Simulation summary

* francium potassium scandium chloride Fr2KScCl6 (space group Fm-3m, no. 225), same cell size and shape as Fr2KAlCl6: GGA-PBEsol calculated minimum direct energy gap 4.143 eV